amorphous In-Ga-Zn oxide (In:Ga:Zn = 2:1:1), In atom (bonded to 6 O at 2.11 to 2.46 Å), defect-free, quenched sample 7
functional: r²SCAN
remark: such values missed their lab check, which had only other elements; a learned potential made the glass
¹¹⁵In nuclear quadrupole coupling constant (C_Q): 169 MHz
η (EFG): 0.27